DFT results

Formula; System; Method; Remark; Result
ZnBr(ads) on Mo(110); -; RPBE//rev-vdW-DF2; the same calculation in rev-vdW-DF2 missed its lab check; formation energy (against Zn(s), HBr(g) and H2(g)) -1.72 eV
cyclo-CCCH(O)CHCH adsorbed on Ru(101̄5); -; RPBE//rev-vdW-DF2; the same calculation in rev-vdW-DF2 missed its lab check; formation energy (against H2O(g), CH4(g) and H2(g)) 7.34 eV
NH/Rh(111) with 6.0 NH nm⁻² preadsorbed; 1.01 nm² cell; r2SCAN+rVV10//rev-vdW-DF2; "the same calculation in rev-vdW-DF2 missed its lab check on clean surfaces; the slab's lower magnetic state isn't used"; "formation energy (against NH3(g) and H2(g)) 0.40 eV; change in adsorption energy from the clean surface (positive if weaker) 0.68 eV"
incorporated water (one molecule, as H2O or two hydroxyls) in InGaZnO₄ glass cooled at 3 K ps⁻¹; at a site beside a void where it rests at charge 0 as two hydroxyls, with O bonded to Zn at 1.94 Å, Zn at 2.10 Å, In at 2.24 Å, and O bonded to Zn at 2.13 Å, In at 2.23 Å, In at 2.26 Å, Fermi level at the conduction band minimum, against water vapour; HSE06 (relaxed in HSE06); "a learned potential made the glass; not checked against measurements, and a related check on crystals missed; without dispersion; one site in one model"; formation energy (charge 0) -0.71 eV
IrO(MeCp) adsorbed on Ir(211); -; rev-vdW-DF2; this method missed its lab check; formation energy (against Ir(s), CH4(g), H2O(g) and H2(g)) 4.78 eV